{"formula": "Mg₂HgSeTe₂", "sg": "I-4m2", "xc": "WC", "formation energy [eV per atom]": -0.71}
{"formula": "TiSnS₂Se₂", "case": "two-dimensional crystal, +1.5% biaxial strain in its plane", "xc": "DFT (PBE)", "work function [eV]": 6.03}
{"formula": "Li4PbSe2I2", "sg": "P4/mmm", "xc": "DFT (PBEsol)", "remark": "without LO-TO splitting", "highest zone-center phonon [cm⁻¹]": 434}
{"formula": "ordered Hf₀.₅Ti₀.₅NbN₂", "sg": "P2/m", "case": "+0.75% biaxial strain in the (001) plane", "xc": "PET-MAD-S 1.6 (machine-learned potential)", "energy relative to the unstrained cell [meV/atom]": 1.146, "mean in-plane stress, positive in tension [GPa]": 2.292}
{"formula": "CsKO", "sg": "F-43m", "xc": "DFT (PBE)", "calculated band gap [eV]": 1.55}
{"formula": "ordered Ga₁.₅Al₀.₅O₃", "sg": "Cm", "case": "at 8 GPa", "xc": "GFN1-xTB (tight binding)", "volume [Å³ per atom]": 10.5}
{"formula": "Cd₃SeTe₂", "sg": "Imm2", "case": "+2.25% biaxial strain in the (001) plane, other dimensions held", "xc": "bond-order (force field)", "energy relative to the unstrained cell [meV/atom]": 8.716, "mean in-plane stress, positive in tension [GPa]": 1.876}
{"formula": "Sn2GeSe6", "sg": "C2/m", "case": "+2.4% biaxial strain in the (001) plane, other dimensions held", "xc": "CHGNet 0.3.0+D3(BJ) (machine-learned potential)", "energy relative to the unstrained cell [meV/atom]": 5.673, "mean in-plane stress, positive in tension [GPa]": 1.387}
{"formula": "ordered Ge₀.₂₅Sn₀.₇₅O", "case": "two-dimensional crystal", "xc": "DFT (PBE)", "ionization energy [eV]": 5.17}
{"formula": "GeSi₂N₄", "sg": "P2₁/m", "case": "+1% biaxial strain in the (001) plane", "xc": "GFN1-xTB (tight binding)", "volume [Å³ per atom]": 12.0}
{"formula": "AgAl", "sg": "P-6m2", "case": "-1.6% biaxial strain in the (0001) plane", "xc": "DFT-LDA", "lattice constant a [Å]": 2.851, "lattice constant c [Å]": 4.401, "density [g/cm³]": 7.228, "mean distance to the nearest neighbour [Å]": 2.748, "shortest distance from Ag to its first shell of neighbours [Å]": 2.748, "longest distance from Ag to its first shell of neighbours [Å]": 2.851}
{"formula": "fluorite-type CoSi2", "sg": "Fm-3m", "expt.": "Young's modulus = 160 GPa, C11 = 225 GPa (single crystal, 298 K, ultrasonic), C12 = 138 GPa (single crystal, 298 K, ultrasonic)", "xc": "DFT (PBE)", "density of states within about 0.2 eV of the Fermi level [states/eV per atom]": 0.353, "mean Fermi velocity [10⁵ m/s]": 7.351, "shear modulus (Hill average) [GPa]": 65.00, "Young's modulus (Hill average) [GPa]": 174.0, "elastic constant C11 [GPa]": 236.9, "elastic constant C12 [GPa]": 150.6}
{"formula": "Hf2InC MAX phase", "sg": "P63/mmc", "xc": "DFT (PBEsol)", "volume [Å³ per atom]": 17.3}
{"formula": "GaAlNAs", "sg": "Pm", "xc": "DFT (PBE)", "density of states within about 0.4 eV of the Fermi level [states/eV per atom]": 0.053}
{"formula": "Sn3GeSi2N8", "sg": "Pm", "case": "+1.2% biaxial strain in the (001) plane", "xc": "DFT (PBEsol)", "energy relative to the unstrained cell [meV/atom]": 2.790, "mean in-plane stress, positive in tension [GPa]": 2.900}
{"formula": "LaRu₃SiSb", "sg": "P-6m2", "case": "+1.6% uniaxial strain along [1-100]", "xc": "PET-OMAD-S (machine-learned potential)", "energy relative to the unstrained cell [meV/atom]": 2.164, "uniaxial stress, positive in tension [GPa]": 2.269}
{"formula": "RbAu₃S₂", "sg": "C2/m", "xc": "RPBE", "remark": "doubtful", "hole mass (harmonic mean over directions) [m_e]": 1.443}
{"formula": "ZrTi₂SSe₅", "sg": "P3m1", "xc": "PBE+D3(BJ)", "formation energy [eV per atom]": -1.24}
{"formula": "ordered In₀.₅Ga₀.₂₅Al₀.₂₅N", "sg": "P3m1", "case": "P3m1 order with 30% unlike pairs", "xc": "GFN1-xTB (tight binding)", "energy relative to the P3m1 order with 20% unlike pairs [meV/atom]": 0.103}
{"formula": "V₇HgO₁₂", "sg": "C2/m", "xc": "PBE+U", "lattice constant a [Å]": 10.44, "lattice constant b [Å]": 7.646, "lattice constant c [Å]": 7.543, "β of the conventional cell [°]": 133.7}
{"formula": "YNbSe₂Te₂", "sg": "P-6m2", "xc": "DFT-LDA", "density of states within about 0.2 eV of the Fermi level [states/eV per atom]": 0.860}
{"formula": "TiS₂", "sg": "P-3m1", "case": "+1.5% biaxial strain in the (0001) plane", "xc": "GFN1-xTB (tight binding)", "remark": "doubtful: it relaxed to a cell whose proportions differ from the given one's by over 8%", "density of states within about 0.2 eV of the Fermi level [states/eV per atom]": 0.416, "mean Fermi velocity [10⁵ m/s]": 0.984, "energy relative to the unstrained cell [meV/atom]": 3.229, "mean in-plane stress, positive in tension [GPa]": 1.772}
{"formula": "Ba₃SnTi₂O₉", "sg": "P4/mmm", "case": "at 8 GPa", "xc": "DFT (PBE)", "lattice constant a [Å]": 4.014, "lattice constant c [Å]": 12.00, "density [g/cm³]": 6.615, "mean distance to the nearest neighbour [Å]": 2.146, "shortest distance from Ba to its first shell of neighbours [Å]": 2.804, "longest distance from Ba to its first shell of neighbours [Å]": 2.892}
{"formula": "KLa₂VO₆", "sg": "C2/m", "xc": "PBE+U", "largest spin moment on one atom [μB]": 0.000}